Calculated properties

compound & space group & case & theory & surface energy per unit area [J/m2] \\
\hline
cubic perovskite MoBaO3(210) surface & - & - & r²SCAN & 1.47 \\
tetragonal ZnHgMg2Se4(102) surface & No. 121 & - & r²SCAN & 0.42 \\
cubic BiRuHf(110) surface & No. 216 & - & r²SCAN & 1.31 \\
Mn6Fe7 & P-1 & (10-1) surface & r²SCAN & 2.03 \\
Y2In3 & P4/mbm & (110) surface & r²SCAN & 1.03 \\
monoclinic Sb4As3Te(10-2) surface & No. 6 & - & r2SCAN+rVV10 & 0.35 \\
orthorhombic Cu3Ti(100) surface & No. 59 & - & r²SCAN & 1.94 \\
ZrVW & Imma & (110) surface & r²SCAN & 2.63 \\